DFT results

r2SCAN+U predicts that Ca4NiO5 (No. 12) (remark: the magnetic order is undecided) has a max. atomic moment of 1.72 μB, a saturation magnetic polarisation J_s of 0.18 T and an energy by which FM order is favored over the best competing order of 0.0 meV per magnetic atom.
r2SCAN+U gives Sr2FeRuO6 (P4/mmm) a max. atomic moment of 3.86 μB, a saturation magnetic polarisation J_s of 0.00 T, an unsigned degree of spin polarisation at E_F of 0.0 % and an energy by which FM order is favored over the best competing order of -67 meV per magnetic atom.
DFT (r2SCAN) gives Co2BeSi (No. 4) (remark: the magnetic order is undecided) a max. atomic moment of 0.81 μB, a saturation magnetic polarisation J_s of 0.29 T, an unsigned degree of spin polarisation at E_F of 13 % and an energy by which FM order is favored over the best competing order of 3.6 meV per magnetic atom.
DFT (r2SCAN) gives Li4CoO4 (No. 2) a max. atomic moment of 2.94 μB, a saturation magnetic polarisation J_s of 0.00 T and an energy by which FM order is favored over the best competing order of -12 meV per magnetic atom.